According to PBEsol, TaWNi6 [P-6m2, No. 187] (-1.6% biaxial strain parallel to (0001)) has a V/N of 11 Å3/atom.
According to PBE+D3(BJ), LiAlI4 [P-4m2, No. 115] has a softest optical mode frequency at q = 0 (negative if unstable) of 15.32 cm⁻¹.
According to PET-OMat-S (machine-learned potential), Ga3Al3Sb5P [P3m1, No. 156] has an isotropic shear modulus μ (Hill approximation) of 28.00 GPa, an isotropic Young's modulus in the Voigt–Reuss–Hill (VRH) scheme of 70.50 GPa, an elastic stiffness c11 of 87.98 GPa, an elastic stiffness c12 of 32.92 GPa, an elastic stiffness c13 of 23.44 GPa and an elastic stiffness c33 of 103.6 GPa.
At the r2SCAN+rVV10 level, Suzuki-type Na6MnCl8 ([110] axis strained uniaxially by +3%) shows a largest local magnetic moment (spin contribution) of 4.441 μB.